When Mn8FeGe (P4/nmm, No. 129) is calculated with r2SCAN, the net spin moment is 0.91 Bohr magnetons per atom.
When Cs2AcBr5 (P21/m, No. 11) is calculated with r2SCAN+rVV10, the net spin moment is 0.00 Bohr magnetons per atom.
We ran PBE on Nb5Pt3B (P63/mcm, No. 193) and found that its net spin moment is 0.00 Bohr magnetons per atom.
We ran r2SCAN+U on chromium(IV) fluoride (CrF4) (Imm2, No. 44) (remark: the magnetic order is undecided) and found that its net spin moment is 0.00 Bohr magnetons per atom.
When K3HS (P21/m, No. 11) is calculated with r2SCAN+rVV10, the net spin moment is 0.00 Bohr magnetons per atom.
When ScSbO3 (R-3, No. 148) is calculated with r2SCAN+D4, the net spin moment is 0.00 Bohr magnetons per atom.
We ran r2SCAN on LiMgF3 (Pnma) and found that its net spin moment is 0.00 Bohr magnetons per atom.
When TlAl3Te5 (Cmcm, No. 63) is calculated with r2SCAN+rVV10, the net spin moment is 0.00 Bohr magnetons per atom.
We ran r2SCAN on TaNiP (Pnma, No. 62) and found that its net spin moment is 0.00 Bohr magnetons per atom.
When Rb3VTe4 (I-43m, No. 217) is calculated with r2SCAN, the net spin moment is 0.00 Bohr magnetons per atom.
We ran PBE on double perovskite Sr2AlTaO6 (Fm-3m) and found that its net spin moment is 0.00 Bohr magnetons per atom.
We ran r2SCAN on Co2PdPt (P4/mmm) and found that its net spin moment is 1.25 Bohr magnetons per atom.
When Na2SnP4O12 (P4/n, No. 85) is calculated with r2SCAN, the net spin moment is 0.00 Bohr magnetons per atom.
When La2ZnNiO6 (R-3, No. 148) is calculated with r2SCAN+U, the net spin moment is 0.00 Bohr magnetons per atom.
When LiBa4W2N7 (P2/c, No. 13) is calculated with r2SCAN+rVV10, the net spin moment is 0.00 Bohr magnetons per atom.
When B2P3 (Pm) is calculated with r2SCAN+rVV10, the net spin moment is 0.00 Bohr magnetons per atom.